{"formula": "C8H6Br2CdN4", "sg": "Cmcm", "xc": "r2SCAN+rVV10", "bulk interlayer spacing [Å]": 5.93, "distance of closest approach between atoms of different layers [Å]": 2.28}
{"formula": "ZrBr", "sg": "R-3m", "xc": "r2SCAN+rVV10", "bulk interlayer spacing [Å]": 9.37, "distance of closest approach between atoms of different layers [Å]": 3.85}
{"formula": "CaV2O2F8", "sg": "C2/m", "xc": "r2SCAN+rVV10", "bulk interlayer spacing [Å]": 6.67, "distance of closest approach between atoms of different layers [Å]": 2.70}